When an Al atom (bonded to 3 C, and to O of the surface) of intact adsorbed AlEt3 on hydroxylated α-Al2O3(0001), with 15.3 bridging OH per nm² (coverage 0.73 per nm²) is calculated with r2SCAN on r2SCAN+rVV10 geometries, the Bader charge of Al (ground state) is 2.31 e, the Bader charge of Al (with the core hole, counting its charge) is 2.34 e and the adsorbate's gain of Bader electrons with the core hole (which overstates the charge transfer) is 0.16.
We ran r2SCAN on the O_N–Ga_Al pair in wurtzite aluminum nitride [P6_3mc, no. 186] (charge state -1) and found that its Bader charge of Al (one atom 2.0 Å from the defect's centre) is 2.40 e, its Bader charge of Al (one atom 2.1 Å from the defect's centre) is 2.41 e, its Bader charge of Al (one atom 2.3 Å from the defect's centre) is 2.42 e, its Bader charge of N (mean over 2 atoms 2.8 Å from the defect's centre) is -2.25 e, its Bader charge of Al (one atom 2.9 Å from the defect's centre) is 2.41 e and its Bader charge of N (one atom 3.0 Å from the defect's centre) is -2.28 e.
We ran r2SCAN on r2SCAN+rVV10 geometries on a surface Al atom (bonded to 6 Ni and 4 Al, and to C of the adsorbate; level with the adsorbate-free surface's top heavy atom) beside intact adsorbed CH3 on clean NiAl(110) surface (adsorption density 1.08 nm⁻²) and found that its Bader charge of Al (ground state) is 1.78 e and its Bader charge of Al (with the core hole, counting its charge) is 0.29 e.
When a surface Al atom (bonded to 6 Ru and 2 Al, and to O of the adsorbate; 0.1 Å above the adsorbate-free surface's top heavy atom) beside intact adsorbed AlMe2(OiPr) on clean RuAl(110) surface (adsorption density 1.00 nm⁻²) is calculated with r2SCAN on r2SCAN+rVV10 geometries (remark: at best metastable, as a reacted form is lower), the Bader charge of Al (ground state) is 1.96 e and the Bader charge of Al (with the core hole, counting its charge) is 0.68 e.
We ran r2SCAN on vacancy-mediated Al diffusion in cubic intermetallic RuTi [Pm-3m, no. 221] (replacing ruthenium, with a ruthenium-site vacancy as its partner) (remark: a structure wasn't relaxed in its final electronic state) and found that its Bader charge of Al (in the lowest state) is 0.13 e, its magnetic moment of Al (in the lowest state) is 0.0 μB, its relaxation volume (in the lowest state) is -1.2 Å³, its shortest Al-Ti distance (in the lowest state) is 2.69 Å and its shortest Al-Ru distance (in the lowest state) is 3.01 Å.
We ran r2SCAN on r2SCAN+rVV10 geometries on an Al atom (bonded to 3 F, and to Cu of the surface) of intact adsorbed AlF3 on uncovered (111) face of copper (adsorption density 1.14 nm⁻²) and found that its Bader charge of Al (ground state) is 2.41 e, its Bader charge of Al (with the core hole, counting its charge) is 2.21 e and its adsorbate's gain of Bader electrons with the core hole (which overstates the charge transfer) is 1.10.